crystal & space group & case & theory & result \\
\hline
AgBC4PN3 & R3m & +1.2% uniaxial strain along [11-20] & hybrid DFT (HSE06) & theoretical smallest direct gap 5.215 eV; energy relative to the unstrained cell 0.092 meV/atom; uniaxial stress, positive in tension 0.166 GPa \\
CsBiH & C2/m, No. 12 & - & r2SCAN50 & theoretical smallest direct gap 2.650 eV \\
ordered Ge$_{0.5}$Si$_{0.5}$O$_2$ & Fdd2, No. 43 & +3% uniaxial strain along [001], other dimensions held & vdW-DF-cx & theoretical smallest direct gap 3.819 eV \\
Pb$_2$SnS$_3$ & Immm, No. 71 & started as Imm2 & HISS & theoretical smallest direct gap 0.526 eV \\